We ran HSE06 on a Pb4Se3Te(1 1 0) slab in P4/mmm (t_film = 12.4 Å) and found that its calculated smallest direct gap is 1.403 eV.

When a Zn3MgSSe3(0 1 0) slab in Cm (t_film = 10.0 Å) is calculated with r²SCAN, the calculated smallest direct gap is 2.809 eV.

We ran HSE06+D3 on an isolated sheet of PbCa2I6 in P-31m (1-layer slab) and found that its calculated smallest direct gap is 4.420 eV and its harmonic average of the effective mass of holes over crystal directions is 1.498 m₀.

When the (010) surface of CdHgSe2 in Cm (4.3 Å film) is calculated with HISS, the calculated smallest direct gap is 2.547 eV.

When a BiCuS2(11-20) slab in R-3m (t_film = 6.3 Å) is calculated with HSE06, the calculated smallest direct gap is 1.158 eV. Experimentally, bulk BiCuS2 (Pnma) has a band gap of 1.65 eV.

We ran GGA-PBEsol on zinc selenide in P4_2/mnm and found that its calculated smallest direct gap is 1.386 eV. In the lab, ZnSe (sphalerite, F-43m) shows a band gap of 2.58 eV (at Γ).

When an AlIn4N5(1 0 0) slab in I-4m2 (t_film = 3.4 Å) is calculated with HSE06 (remark: doubtful: the cells may differ in a second way, such as a distortion that only some of them made, so their differences needn't come from the stated change), the calculated smallest direct gap is 1.932 eV.

When a GaIn4As5(1 0 0) slab in I-4m2 (t_film = 4.2 Å) is calculated with HSE06, the calculated smallest direct gap is 1.810 eV. As measured, Ga0.2In0.8As (alloy, F-43m) has a band gap of 0.51 eV (film, 300 K, direct; epitaxial single crystal on (100) GaAs, n = 1e17-1e18 cm-3, electroreflectance).

When a SnSiGe2(1 1 0) slab in Imm2 (H-capped slab of thickness 7.8 Å) is calculated with GGA-PBEsol, the calculated smallest direct gap is 1.673 eV.

When a CdLiPSe4(1 0 0) slab in I-4 (t_film = 9.3 Å) is calculated with HSE06, the calculated smallest direct gap is 3.008 eV.

When a sheet of MgPbBr4 in P2/m (2 layers) is calculated with LDA (VWN), the calculated smallest direct gap is 3.417 eV.

We ran HSE06 on a Rb2Se5(0 1 0) slab in C2/m (t_film = 8.5 Å) and found that its calculated smallest direct gap is 1.801 eV.

We ran r²SCAN on the (10-10) surface of Pb4Cd2Se5Te in P-3m1 (11.0 Å film) and found that its calculated smallest direct gap is 1.093 eV.

We ran HISS on an isolated sheet of LaH2Cl in R-3m (2-layer) and found that its calculated smallest direct gap is 3.972 eV and its harmonic average of the effective mass of holes over crystal directions is 0.280 m₀.

When an AlGa4N2P3(11-20) slab in R3m (t_film = 5.4 Å) is calculated with HSE06, the calculated smallest direct gap is 1.666 eV.

When a Cu2LiKCl4(1 0 0) slab in I222 (t_film = 12.7 Å) is calculated with HSE06, the calculated smallest direct gap is 4.048 eV.